Calculated properties

compound  space group  case  method  shortest interatomic distance to Cr at the core in charge state 0 [Å]  Loewdin partial charge of the chromium atom at the dislocation core, for overall defect charge 0 [e]  Hirshfeld-projected atomic moment of chromium at the dislocation core for defect charge 0 [μB]  lowest-energy site to core center distance (q = 0) [Å]  ΔV/V (Voronoi) of its most favorable site in the clean core (q = 0) [%]
silicon carbide  #186  Cr_Si at the C core of the vacancy-type Frank partial, 4H polytype, b = 1/4[0001], ξ along ⟨11-20⟩, faulted (0001) plane, lowest-energy core among those searched, 12.3 Å line length per defect  r2SCAN  1.90  1.08  2.21  2.3  10.4